Computed values

MACE-MPA-0 (machine-learned potential) predicts that LuAlTa$_{2}$O$_{8}$ (P2/m, #10) has a lowest zone-center optical phonon frequency (negative if imaginary) of 47.49 cm⁻¹. r²SCAN predicts that B$_{4}$NPAs$_{2}$ (Pm, #6) has a lowest zone-center optical phonon frequency (negative if imaginary) of -184.2 cm⁻¹. rVV10 gives MoBr$_{6}$ (P$\bar{3}$1m, #162) (at a pressure of 3 GPa) a lowest zone-center optical phonon frequency (negative if imaginary) of 61.54 cm⁻¹. non-SCC DFTB (tight binding) predicts that 15R-SiC (R3m) (+0.8% biaxial strain in the (11-20) plane) has a lowest zone-center optical phonon frequency (negative if imaginary) of 168.8 cm⁻¹. PET-MAD-S 1.6 (machine-learned potential) gives SiGe (P63mc) (+1% biaxial strain in the (10-10) plane, other dimensions held) a lowest zone-center optical phonon frequency (negative if imaginary) of 65.27 cm⁻¹. HISS predicts that VGeO$_{4}$ (I$\bar{4}$, #82) (-2% axial strain in the [001] direction) has a lowest zone-center optical phonon frequency (negative if imaginary) of 126.7 cm⁻¹. HISS+SOC gives Ga2ZnGeO6 (R3) a lowest zone-center optical phonon frequency (negative if imaginary) of 127.7 cm⁻¹. PET-OMat-S (machine-learned potential) predicts that Ag$_{2}$ZnSiSSe$_{3}$ (Cm, #8) has a lowest zone-center optical phonon frequency (negative if imaginary) of 41.81 cm⁻¹. r²SCAN+D3(BJ) gives Zr$_{3}$Se$_{2}$Te$_{4}$ (P$\bar{3}$m1, #164) a lowest zone-center optical phonon frequency (negative if imaginary) of 20.81 cm⁻¹. r²SCAN+D3(BJ) gives ordered Zr$_{2}$PSe$_{1.5}$S$_{0.5}$ (Pm, #6) (-1.5% axial strain in the [100] direction) a lowest zone-center optical phonon frequency (negative if imaginary) of 91.04 cm⁻¹. optB88-vdW predicts that 1T-SiTe2 (P-3m1) (+1% uniaxial strain along [11-20]) has a lowest zone-center optical phonon frequency (negative if imaginary) of 79.12 cm⁻¹. r²SCAN predicts that Sc$_{2}$O$_{2}$Se (P$\bar{3}$m1, #164) has a lowest zone-center optical phonon frequency (negative if imaginary) of 149.6 cm⁻¹.